Task: estimate the DFT (PBEsol) result for Y2InSi (Amm2) (remark: doubtful).
Answer: mean Fermi velocity ⟨vF⟩ 3.347 10⁵ m/s

Q: What does DFT (r2SCAN) give for InGeSbI6 (P312)?
A: The ΔEf is -0.53 eV/atom.